Simulation summary

compound  system  functional  remark  longitudinal sound speed along c at open circuit [km/s]
wurtzite Al0.75Sc0.25N with Ca on 4.17% of the cation sites and Si on 4.17% of the cation sites  stress-free, one quasi-random Al32Sc12Si2Ca2N48 cell  hybrid DFT (HSE06)  -  9.26
Y-doped wurtzite Al0.67Sc0.33N with Y on 8.33% of cation sites  (0001) film, -1% epitaxial strain, one Al28Sc16Y4N48 SQS supercell  DFT (PBEsol)  not checked against measurements  8.14
La-doped wurtzite Al0.75Sc0.25N with La on 8.33% of cation sites  (0001) film, -3% epitaxial strain, one Al32Sc12La4N48 SQS supercell  DFT (r2SCAN)  not checked against measurements  8.69
B-doped wurtzite GaN with B on 16.7% of cation sites  (0001) film, +3% epitaxial strain, one Ga40B8N48 SQS supercell  DFT (LDA)  not checked against measurements  8.35
wurtzite GaN with B on 25% of the cation sites  stress-free, one quasi-random Ga36B12N48 cell  hybrid DFT (HSE06)  not checked against measurements  8.54
wurtzite-structure AlN containing 16.7 at.% calcium and 16.7 at.% zirconium relative to total cations  (0001) film, +3% epitaxial strain, one Al32Ca8Zr8N48 SQS supercell  DFT (LDA)  not checked against measurements  7.69
Lu-doped wurtzite GaN with Lu on 33.3% of cation sites  (0001) film, +1% epitaxial strain, one Ga32Lu16N48 SQS supercell  DFT (r2SCAN)  not checked against measurements  5.65
wurtzite Al0.75Sc0.25N with Mg on 4.17% of the cation sites and O on 4.17% of the anion sites  fully relaxed Al34Sc12Mg2N46O2 supercell, one special quasi-random structure  hybrid DFT (HSE06)  -  9.25
wurtzite AlN with Zn on 18.8% of the cation sites and compensating vacancies on 6.25% of the N sites  stress-free, one quasi-random Al39Zn9N45 cell  hybrid DFT (HSE06)  -  9.49
wurtzite-structure AlN containing 16.7 at.% magnesium and 8.33 at.% tantalum relative to total cations  fully relaxed Al36Mg8Ta4N48 supercell, one special quasi-random structure  DFT (r2SCAN)  -  8.91
wurtzite GaN with Mg on 2.08% of the cation sites and O on 2.08% of the anion sites  fully relaxed Ga47MgN47O supercell, one special quasi-random structure  DFT (LDA)  not checked against measurements  8.09
wurtzite-structure GaN containing 25 at.% calcium and 25 at.% zirconium relative to total cations  fully relaxed Ga24Ca12Zr12N48 supercell, one special quasi-random structure  DFT (r2SCAN)  not checked against measurements  6.09
wurtzite GaN with Ca on 8.33% of the cation sites and Si on 8.33% of the cation sites  (0001) film at +2% biaxial strain, one quasi-random Ga40Ca4Si4N48 cell  DFT (PBEsol)  not checked against measurements  7.45
wurtzite Al0.67Sc0.33N with Ga on 8.33% of the cation sites  (0001) film at +1% biaxial strain, one quasi-random Al28Sc16Ga4N48 cell  r2SCAN+rVV10  not checked against measurements  8.38
wurtzite ZnO with Mg on 33.3% of the cation sites  (0001) film at -1% biaxial strain, one quasi-random Zn32Mg16O48 cell  DFT (r2SCAN)  not checked against measurements  7.08
wurtzite-structure GaN containing 4.17 at.% strontium and 4.17 at.% zirconium relative to total cations  fully relaxed Ga44Sr2Zr2N48 supercell, one special quasi-random structure  DFT (PBEsol)  not checked against measurements  7.38